DFT results

[r²SCAN+rVV10] Si(001)-(2×1):H surface with SB steps of the rebonded type, bare only at the reaction site, reaction BH3(g) → BH2* + H* (dissociative adsorption) at two neighbouring rebonded atoms at a step's foot (bare Ge and bare Ge), 4.73 nm² cell: product-state bond length of the newly formed B–Ge bond = 1.98 angstrom, product-state bond length of the newly formed H–Ge bond = 1.53 angstrom